{"formula": "nitrogen substituting for oxygen near the interface of amorphous HfO₂ on amorphous InGaZn₄O₇", "case": "6.7 Å into the amorphous InGaZn4O7 from interface 1", "xc": "HISS", "remark": "one site in one model; a metastable level in HSE06; the glass itself may hold the carrier; includes a wider rearrangement of the stack; an unsure charge correction; its depth differs with its charge; the same calculation in HSE06 missed its lab check", "+5/+4 CTL referenced to the VBM of amorphous InGaZn₄O₇ [eV]": 2.43}